amorphous InGaZnO₄ surface at a coverage of 6.9 OH per nm², C atom (in C8H20N2OTa; bonded to N and 3 C) of the adsorbed product of the step O-Ta(NtBu)(NEt2)2* + H2O → O-Ta(NtBu)(NEt2)(OH)* + HNEt2 (earlier: Ta(NtBu)(NEt2)3 binds at O-H and loses NEt2 as HNEt2), coverage 0.86 per nm²; r²SCAN ΔSCF on r²SCAN+rVV10 geometries (remark: its lab check passed, but had no case like this; one small patch, and a learned potential made the glass; the surface is metastable, as it has a lower form; the product may have lower forms); core-level C 1s binding energy (from the vacuum level of the adsorbate-free surface, calibrated to one measured line): 290.03 eV